Calculated properties

We ran rev-vdW-DF2//r²SCAN+rVV10 on the etch step *RuF3 + *F → RuF4(g) (the Ru is an adatom, and takes F from the terrace) on (110) RuAl with 9.0 F nm⁻² on its terrace (lateral cell area of 1.00 nm²) (remark: not checked against measurements; includes a rearrangement of the surface; its electronic state is in doubt; other bonds change too; r2SCAN+rVV10's magnetism here may be an artefact; the saddle may be that of another motion) and found that its transition-state energy relative to the adsorbed products is 0.28 eV.
When a vacancy–Li defect pair (Vac_O–Li_Ga) in β-Ga2O3 (space group C2/m) (charge +1, spin 1/2, on the Ga site with 4 O at a mean 1.84 Å and the O site with 3 Ga at a mean 1.91 Å, about C1 symmetry, nucleus: Ga with 4 O at 1.83 to 1.86 Å, 3.34 Å from the atom with the most spin) is calculated with hybrid DFT (HSE06) (remark: the isotropic part lacks core polarization), the gallium-69 contact hyperfine constant is -16.6 MHz and the dipolar hyperfine coupling T(⁶⁹Ga) (A∥ = A_iso + 2T) is 0.47 MHz.
When a free-standing (001) film of 6 cation layers cut from polar orthorhombic (Pca21) ZrO2 (polar axis c, with 1 × (O added as a peroxide) on each face per 27 Å² cell, faces named by its polarization as cut) is calculated with r²SCAN+rVV10 (remark: not checked against measurements; the film left that phase as it relaxed, and what it became depends on the search; rough, as the bare film leaves this phase), the energy to add oxygen from O2 to the adsorbate-free film as peroxide, per added atom (negative if downhill) is 0.006 eV.
When an O atom (bonded to 2 Ga and 1 Zn; 2.16 Å from the defect) at interstitial H (charge +1; as a hydroxyl; nearest metals Ga at 2.4 Å, Ga at 2.5 Å, Ga at 2.9 Å, Ga at 3.1 Å and Zn at 3.3 Å) in amorphous Ga-Zn mixed oxide with a molar Ga-to-Zn ratio of 5:1 is calculated with HSE06 on r²SCAN geometries (remark: such values missed their lab check; a learned potential made the glass), the ¹⁷O C_Q is -4.89 MHz.